Computed values

We ran LDA on a (110)-oriented surface of half-Heusler MnNiSb (10.3 Å thick film) (remark: doubtful: the average over energy may be far from the value at the Fermi level itself, and can even change the other way) and found that its spin polarisation near the Fermi level is 62.85 %.

We ran PBE on Mn incorporated on the Co sublattice (MnCo) in CoFe$_{4}$ (R$\bar{3}$m) (doped with 25% manganese) and found that its spin polarisation near the Fermi level is 13.17 %, its net spin moment of the cell is 44.23 μB and its largest spin moment on one atom is 2.527 μB.

When a (111) thin film of Pt$_{3}$Mn (≈9 Å thick, Mn → Ta substitution at the outermost Mn sites) is calculated with PBE, the spin polarisation near the Fermi level is 29.01 % and the largest spin moment on one atom is 3.799 μB.

We ran PBEsol on the (11-20) surface of NiFe (P-6m2) (8.6 Å film) (remark: doubtful) and found that its spin polarisation near the Fermi level is -71.06 %.

We ran PBEsol on Mo incorporated on the vanadium sublattice (Mo$_\text{V}$) in FeRu$_{2}$V (Fm$\bar{3}$m) (substituted fraction x = 1/8) (remark: doubtful: the average over energy may be far from the value at the Fermi level itself, and can even change the other way) and found that its spin polarisation near the Fermi level is -21.13 %.

We ran PBE+D3(BJ) on a two-dimensional crystal of PtSn$_{2}$VS$_{8}$ (P2) (2 monolayers) and found that its spin polarisation near the Fermi level is 99.16 % and its largest spin moment on one atom is 1.002 μB.

When the (110) surface of B2 FeRh (Pm-3m) (6.3 Å film) is calculated with PBEsol, the spin polarisation near the Fermi level is -42.02 % and the largest spin moment on one atom is 3.201 μB.

When a (111) film of Au3Cu (about 9 Å thick, with Ni for the outermost Au) is calculated with PBEsol, the spin polarisation near the Fermi level is -70.45 % and the largest spin moment on one atom is 0.631 μB.

When a (111)-oriented surface of Pd$_{3}$Co (Pm$\bar{3}$m) (8.9 Å thick film) is calculated with PBE, the spin polarisation near the Fermi level is -68.76 % and the largest spin moment on one atom is 2.143 μB.

We ran PBEsol on MnPtSb (F-43m) (remark: doubtful: the average over energy may be far from the value at the Fermi level itself, and can even change the other way) and found that its spin polarisation near the Fermi level is 74.74 %.

When MnCrTl$_{2}$Cl$_{6}$ (P4/mmm) is calculated with PBE (remark: doubtful), the spin polarisation near the Fermi level is 61.89 %.

When the (11-20) surface of MnTe (P63/mmc) (4.0 Å film) is calculated with LDA (remark: doubtful), the spin polarisation near the Fermi level is -32.21 %.